First-principles data

Ga3Al3PSb5 (Pmm2), neutral Al vacancy (site 3 of 3), 24-atom cell / r2SCAN / average outward movement of the atoms coordinating the defect site: -0.234 Å / maximum change in position of a host atom: 0.260 Å